Calculated properties

| crystal | symmetry | case | theory | remark | result |
|---|---|---|---|---|---|
| ordered Hf0.5Zr0.5O2 | Pc | O-site vacancy neighboring H in an interstitial position, on the O sublattice with 1 Hf and 2 Zr neighbours, average bond length 2.11 Å, total magnetization 0 μB for q = -1 and 1 μB for q = -2, in a metastable structure at q = -1 | HISS | this method missed its lab check | (2−/−) level relative to the valence band maximum 5.78 eV; (2−/−) level's depth below the conduction band minimum 0.71 eV |
| beta-Si3N4 | P63/m | P on Si's site next to a vacancy of N, on the N site with 3 Si neighbours at a mean 1.74 Å, net spin 1 μB at charge -1 and 0 μB at charge -2 | DD-r2SCAN | one charge is never the lowest (negative U) | (2−/−) level relative to the valence band maximum 4.86 eV; (2−/−) level's depth below the conduction band minimum 2.09 eV |
| 3C-silicon carbide | - | substitutional Al impurity at the Si site neighboring a substitutional Al impurity at the Si site, lowest-energy structure taken separately for each charge | HSEsol | the pair may not be bound; not checked against measurements | (2−/−) level relative to the valence band maximum 0.88 eV; rate of change with pressure of ET − EV for the (-1/-2) level 3 meV/GPa; d(EC − ET)/dp, -1/-2 level -5 meV/GPa |
| argutite (germanium dioxide) | - | substitutional Ba impurity at the Ge site | DD-RSH-CAM | the host's gap may be too wide | (−/0) level relative to the valence band maximum 2.32 eV; (−/0) level's depth below the conduction band minimum 2.87 eV; (2−/−) level relative to the valence band maximum 2.88 eV; (2−/−) level's depth below the conduction band minimum 2.31 eV |
| AlN (aluminum nitride) | - | substitutional Ca impurity at the Al site neighboring a substitutional Zr impurity at the Al site, lowest-energy structure taken separately for each charge | r2SCAN | not checked against measurements | (−/0) level relative to the valence band maximum 4.51 eV; rate of change with pressure of ET − EV for the (0/-1) level 9 meV/GPa; d(EC − ET)/dp, 0/-1 level 33 meV/GPa |
| HfO2 | Pca21 | Rh on Hf's site | HSE06 | less sure for a partly filled d or f shell; the host's gap may be too narrow | (0/+) level relative to the valence band maximum 1.08 eV; (0/+) level's depth below the conduction band minimum 5.02 eV; (−/0) level relative to the valence band maximum 1.92 eV; (−/0) level's depth below the conduction band minimum 4.17 eV; (2−/−) level relative to the valence band maximum 3.66 eV; (2−/−) level's depth below the conduction band minimum 2.43 eV |
| β-gallium oxide | C2/m | substitutional Au impurity at the Ga site, on Ga bonded to 6 O at 2.00 Å on average, magnetization 0 μB per cell at charge 0 and 1 μB per cell at charge -1 | HISS | this method missed its lab check | (−/0) level relative to the valence band maximum 3.79 eV; (−/0) level's depth below the conduction band minimum 1.60 eV |
| Zn2SnO4 | P4122 | K on Zn's site, on the 4c site with 4 O neighbours at a mean 1.99 Å | DD-RSH-CAM | a lower state may be missing; a charge may not be stable; the host's gap may be too wide; this method missed its lab check | (0/+) level relative to the valence band maximum 1.70 eV; (0/+) level's depth below the conduction band minimum 3.08 eV; (−/0) level relative to the valence band maximum 1.85 eV; (−/0) level's depth below the conduction band minimum 2.93 eV |
| cubic scandium oxide | Ia-3 | substitutional Al impurity at the Sc site neighboring a substitutional N impurity at the O site, lowest-energy structure taken separately for each charge | DD-r2SCAN | its two charges lie on unlike sites or axes; not checked against measurements | (0/2+) level relative to the valence band maximum 2.52 eV; rate of change with pressure of ET − EV for the (+2/0) level -16 meV/GPa; d(EC − ET)/dp, +2/0 level 24 meV/GPa |
| Si (silicon) | - | substitutional Al atom neighboring a substitutional N atom, M_tot = 0 μ_B at q = 0, M_tot = 1 μ_B at q = -1 | DD-r2SCAN | - | (−/0) level relative to the valence band maximum 0.93 eV; (−/0) level's depth below the conduction band minimum 0.22 eV |
| monoclinic ZrO2 | P21/c | Si on Zr's site next to Ta on Zr's site, in its lowest form at each charge | HSE06 | its two charges lie on unlike sites or axes; not checked against measurements | (−/+) level relative to the valence band maximum 4.76 eV; rate of change with pressure of ET − EV for the (+1/-1) level 26 meV/GPa; d(EC − ET)/dp, +1/-1 level -30 meV/GPa |
| bromellite (beryllium oxide) | - | H in an interstitial position, spin magnetic moments of 0 and 1 μB in charge states +1 and 0, respectively, metastable in charge state +1 | HSE06 | one charge is never the lowest (negative U) | (0/+) level relative to the valence band maximum 5.77 eV; (0/+) level's depth below the conduction band minimum 3.79 eV |
| rhombohedral lanthanum aluminate | R-3c | substitutional Ni impurity at the Al site, lowest-energy structure taken separately for each charge | r2SCAN | not checked against measurements | (−/0) level relative to the valence band maximum 1.26 eV |
| ordered ZnSe0.25S0.75 | P-43m | P in an interstitial position, alloy with ordered site occupancies | G₀W₀@r2SCAN + r2SCAN relaxation energies | a lower state may be missing; an unsure finite-size correction; a charge may not be stable; the host's gap may be too narrow; not converged with the cell's size; not checked against measurements | (2+/3+) level relative to the valence band maximum 0.71 eV |
| zinc blende aluminum phosphide | - | Pt in an interstitial position | G₀W₀@r2SCAN + r2SCAN relaxation energies | a lower state may be missing; spin-orbit coupling matters here, and is left out; less sure for a partly filled d or f shell; not converged with the cell's size; not checked against measurements | (0/+) level relative to the valence band maximum 0.62 eV |
| an adatom of Pt on free-standing monolayer 1T-HfSe2 | - | - | HSE06 | depends on the cell's size; such values missed their lab check | (2−/−) level relative to the valence band maximum 1.72 eV; (2−/−) level's depth below the conduction band minimum -0.36 eV; absolute (-1/-2) transition level (vacuum level = 0) -4.42 eV |
| ordered In0.25Al0.75P | P-43m | substitutional Ca impurity at the In site, alloy with ordered site occupancies | HSE06 | not converged with the cell's size; a lower state may be missing; the host's gap may be too narrow; not checked against measurements | (−/0) level relative to the valence band maximum 0.39 eV; (−/0) level's depth below the conduction band minimum 2.01 eV |
| rutile tin dioxide | P4_2/mnm | substitutional In impurity at the Sn site neighboring a substitutional In impurity at the Sn site, lowest-energy structure taken separately for each charge | HSEsol | the pair may not be bound; not checked against measurements | (2−/−) level relative to the valence band maximum 1.08 eV; rate of change with pressure of ET − EV for the (-1/-2) level 2 meV/GPa; d(EC − ET)/dp, -1/-2 level 52 meV/GPa |
| zinc-blende GaP | F-43m | Te on P's site next to a vacancy of Ga, in its lowest form at each charge | r2SCAN | the spin is unsure; not checked against measurements | (−/0) level relative to the valence band maximum 0.37 eV; rate of change with pressure of ET − EV for the (0/-1) level -11 meV/GPa; d(EC − ET)/dp, 0/-1 level -8 meV/GPa |
| cristobalite-like germanium diselenide | I-42d | substitutional Ni impurity at the Ge site | HSE06 | less sure for a partly filled d or f shell; a charge may not be stable; the host's gap may be too narrow; this method missed its lab check | (0/+) level relative to the valence band maximum 0.09 eV; (0/+) level's depth below the conduction band minimum 2.35 eV |
| wurtzite GaN | P63mc | interstitial Ta, net spin 1 μB at charge +4 and 0 μB at charge +3, in a metastable form at charge +4 | HISS | the same atoms are lower as another defect; an unsure charge correction; this method missed its lab check | (3+/4+) level relative to the valence band maximum 1.07 eV; (3+/4+) level's depth below the conduction band minimum 2.99 eV |
| interstitial Co in amorphous Si4O5N2 | - | averaged over cells with only the lowest-energy site of each counted | HSE06 on r2SCAN geometries | not checked against measurements; a learned potential made the glass; charge or spin leaves the guest in some cells; an electronic state is unsure | (0/+) level relative to the valence band maximum 3.04 eV; (−/0) level relative to the valence band maximum 3.90 eV |
| ordered Mg0.5Zn0.5O | Pmc2_1 | substitutional Rh impurity at the Zn site, alloy with ordered site occupancies | r2SCAN with HSE06 band edges | less sure for a partly filled d or f shell; the host's gap may be too narrow | (0/+) level relative to the valence band maximum 2.14 eV; (0/+) level's depth below the conduction band minimum 1.73 eV |
| α-alumina | - | substitutional Ga impurity at the Al site neighboring an O-site vacancy, M_tot = 1 μ_B at q = -1, M_tot = 0 μ_B at q = -2 | r2SCAN | this method missed its lab check | (2−/−) level relative to the valence band maximum 6.60 eV; (2−/−) level's depth below the conduction band minimum 0.55 eV |
| Mg3CdTe4 | P-43m | interstitial Si, an ordered alloy | r2SCAN+rVV10 with HSE06 band edges | a lower state may be missing; spin-orbit coupling matters here, and is left out; the host's gap may be too narrow | (+/2+) level relative to the valence band maximum 1.25 eV; (+/2+) level's depth below the conduction band minimum 1.51 eV; (0/+) level relative to the valence band maximum 1.49 eV; (0/+) level's depth below the conduction band minimum 1.26 eV; (−/0) level relative to the valence band maximum 2.40 eV; (−/0) level's depth below the conduction band minimum 0.35 eV |
| GaAs (gallium arsenide) | - | substitutional Si impurity at the As site neighboring a Ga-site vacancy, M_tot = 1 μ_B at q = -1, M_tot = 0 μ_B at q = -2 | HSE06 | one charge is never the lowest (negative U) | (2−/−) level relative to the valence band maximum 0.43 eV; (2−/−) level's depth below the conduction band minimum 0.92 eV |